When an O atom (bonded to 2 In and 2 Zn; 3.36 Å from the defect) at an O vacancy holding one H (charge +1; as H on metal; the missing O was bonded to 1 Ga and 2 Zn; nearest metals Ga at 1.8 Å, Zn at 2.0 Å, Zn at 2.5 Å, Zn at 3.5 Å and Zn at 3.7 Å) in amorphous phase of In-Ga-Zn-O with 1:1:2 cation stoichiometry is calculated with LAK on r2SCAN geometries (remark: such values missed their lab check; a learned potential made the glass), the ¹⁷O C_Q is 2.25 MHz. We ran r2SCAN+rVV10 on wurtzite GaN with Ca on 8.33% of the cation sites and Zr on 8.33% of the cation sites (stress-free, one quasi-random Ga40Ca4Zr4N48 cell, uniform polarization reversal through the layered hexagonal structure) (remark: not checked against measurements) and found that its energy barrier for polarization reversal is 340.0 meV per formula unit, its end-point energy difference of the switching path (final minus initial) at fixed dopant arrangement is 13.3 meV per formula unit and its spontaneous polarisation along c, taken as half the switched charge is 123.0 μC/cm². We ran HSE06 ΔSCF on r2SCAN geometries on an In atom (neighbours O at 2.02, 2.07, 2.08, 2.15 and 2.25 Å; nearest metal In at 3.12 Å) in amorphous phase of In-Ga-Zn-O with 5:1:3 cation stoichiometry (quenched structure 2, no defects) (remark: not checked against measurements; a learned potential made the glass) and found that its E_B(In 3d) − ⟨E_B(In 3d, defect-free film)⟩ is -0.22 eV. We ran transition-state theory on optB88-vdW//r2SCAN+rVV10 on the reaction N-H* + MoOF4 → N-MoOF3* + HF on β-Si3N4(0001) with 6.0 OH and 6.0 NH per nm² (1.50 nm² cell, gas at 10 Pa) (remark: r2SCAN+rVV10 missed its lab check on sticking probabilities; a lower path may exist; includes a surface proton's move; the slab has a lower form; with estimated vibrations) and found that its common logarithm of the forward reaction rate coefficient (per second, from the adsorbed state) at 250 °C is -9.9. We ran RPBE on r2SCAN geometries on the point defect Cu_i in TiTaN2 (I41/amd, No. 141) (ordered alloy) (remark: not checked against measurements) and found that its Cu defect formation energy (reference: elemental bulk Cu) is 7.24 eV. We ran a mean-field microkinetic model on RPBE//rev-vdW-DF2 (worse than guessing on published processes) on thermal ALD of RuSi with Ru(CO)5 as the first precursor and Si3H8 as the co-reactant on the Ru/Si-terminated (110) face of CsCl-structured RuSi (doses: 10 Pa for 2 s then 100 Pa for 10 s, with 5 s purges) (remark: this model missed its lab check; growth from the precursor alone may be false; the model has no sink for the precursor's carbon, so any that stays limits growth; unlimited, CVD-like growth from an endless supply of gas, off the film's composition) and found that its net number of Ru atoms deposited per unit area per cycle at 200 °C is 170 atoms/nm², its net number of Si atoms deposited per unit area per cycle at 200 °C is 260 atoms/nm², its net number of Ru atoms deposited per unit area per cycle at 300 °C is 1300 atoms/nm², its net number of Si atoms deposited per unit area per cycle at 300 °C is 1900 atoms/nm², its net number of Ru atoms deposited per unit area per cycle at 400 °C is 560 atoms/nm² and its net number of Si atoms deposited per unit area per cycle at 400 °C is 830 atoms/nm². We ran ωB97M-V/C-PCM//B3LYP-D4 on the aqueous oxidation of the Ge-H bond of GeH(GeH3)2-H (a cluster model of germanium) by H2O2 (4 further explicit waters, etchant at 1 mol/L, one-step oxidation) (remark: this method missed its lab check; B3LYP-D4 and ωB97M-V disagree, so the saddle may be misplaced; probably too high, as this functional overestimates saddles with a long O-O bond; ωB97M-V's barriers for Ge and SiGe are far above those from measured etch rates) and found that its Δ‡G at 25 °C (greatest increase from the reactants or any preceding local minimum) is 165.5 kJ/mol and its log10 k (Eyring, per bond, k in s⁻¹, 25 °C, 1 M etchant) is -16.2. When zinc blende AlN with Zn on 8.33% of the cation sites and Zr on 8.33% of the cation sites (stress-free, one quasi-random Al40Zn4Zr4N48 cell) is calculated with DFT-PBEsol (remark: not checked against measurements), the relative energy (wurtzite phase = 0) is 36.1 meV per formula unit. When the reaction HCN* → CH* + N* on N-terminated ε-TaN(10-11) is calculated with harmonic transition-state theory on RPBE//rev-vdW-DF2 (remark: the barrier may be too low, as DFT didn't follow the whole path), the log10 of the forward rate constant in s⁻¹ at 200 °C is -7.8, the log10 of the forward rate constant in s⁻¹ at 300 °C is -4.1, the log10 of the forward rate constant in s⁻¹ at 400 °C is -1.5, the log10 of the reverse rate constant in s⁻¹ at 300 °C, per site at unit coverages is -10.5 and the log10 of the reaction probability per gas-surface collision at 300 °C is -0.5. When a near-interface hydrogen interstitial in SiO2/4H-SiC(1-100) (host a-SiO2, depth from interface 1: 2.3 Å, bonded neighbors: 1 O at q = +1, 1 O at q = -1) is calculated with DFT-HSE06 (remark: one site in one model; the H stays a proton, with its electrons on the stack's own atoms; this method missed its lab check), the C-13 A_iso for the atom with the most unpaired spin in the 0 charge state is 107.2 MHz. We ran r2SCAN-D4//ωB97X-D3(BJ) on the gas-phase ion-pair formation e⁻ + Hf(NMe2)(OEt) → Hf(OEt)⁺ + NMe2⁻ + e⁻ (remark: not checked against measurements) and found that its 0 K thermochemical limit for the reaction is 9.20 eV. We ran a mean-field microkinetic model on rev-vdW-DF2 (worse than guessing on published processes) on thermal Mo ALD on Mo(110) with molybdocene dihydride pulsed first and HCOOH second (doses: 10 Pa for 2 s then 100 Pa for 10 s, with 5 s purges) (remark: this model missed its lab check; the model has no sink for the precursor's carbon, so any that stays limits growth; saturation is unsure, as dense layers rebuild the surface; no growth of Mo, with solid C favoured; that may be false, as this functional puts deposition too far uphill) and found that its net number of Mo atoms deposited per unit area per cycle at 200 °C is 0.00 atoms/nm², its net number of Mo atoms deposited per unit area per cycle at 300 °C is 0.00 atoms/nm² and its net number of Mo atoms deposited per unit area per cycle at 400 °C is 0.00 atoms/nm². When a C atom (in CH3Al; bonded to 3 H and Al) of the adsorbed product of the step AlMe2* → AlMe* + Me* (earlier: AlMe3 monomer dissociates at its bond to Me) on bare, unpassivated amorphous InGaZnO4 (areal coverage of 0.86 per square nanometer) is calculated with r2SCAN ΔSCF on r2SCAN+rVV10 geometries (remark: its lab check passed, but had no case like this; one small patch, and a learned potential made the glass; the product may have lower forms), the E_B(C 1s) (adsorbate-free surface E_vac = 0, calibrated to one experimental line) is 289.49 eV. We ran DFT-HSE06 on H_i–H_i in HfZrO4 (Pc, No. 7) (ordered alloy, lowest-energy configuration for each charge state) (remark: not checked against measurements) and found that its ΔE_f (q = 0) at a hydrostatic volume change ΔV/V_0 = -1.5% is 107 meV, its ΔE_f (q = 0) at a hydrostatic volume change ΔV/V_0 = +1.5% is -100 meV, its formation energy at -2% (001) biaxial strain relative to the unstrained crystal, q = 0 is 233 meV, its formation energy at +2% (001) biaxial strain relative to the unstrained crystal, q = 0 is -231 meV, its change in defect formation energy at -1% strain under uniaxial stress along [100], charge state 0 is 28 meV and its change in defect formation energy at +1% strain under uniaxial stress along [100], charge state 0 is -30 meV. We ran r2SCAN ΔSCF on r2SCAN+rVV10 geometries on an O atom (bonded to Ru; one of 2 alike) of intact adsorbed RuO4 on Si(111):H with a single H on every topmost Si atom (areal coverage of 0.87 per square nanometer) (remark: not checked against measurements; at best metastable, as a reacted form is lower; a bond of the surface opens; less sure, as electrons probably drifted into a level that the hole pulls down) and found that its ΔE_B(O 1s) relative to Ru-bonded O in RuO4 gas is -4.47 eV and its final-state component ΔE_final of the O 1s shift from O bonded to Ru in RuO4 gas is -3.42 eV. When the point defect Mg_C in diamond (C) (charge-state-specific ground-state geometry) is calculated with DFT-r2SCAN, the relaxation volume in charge state 0 is 10.8 Å3, the minimum dE_f/dε over defect orientations for biaxial tensile strain in the (001) plane, charge state 0 is -578 meV/%, the maximum dE_f/dε over defect orientations for biaxial tensile strain in the (001) plane, charge state 0 is -527 meV/%, the dE_f/dε for uniaxial stress ∥ [110] (ε > 0 in tension, q = 0, min. over orientations) is -318 meV/% and the maximum ∂E_form/∂ε over orientations, uniaxial tension along [110] with lateral relaxation, charge state 0 is -253 meV/%.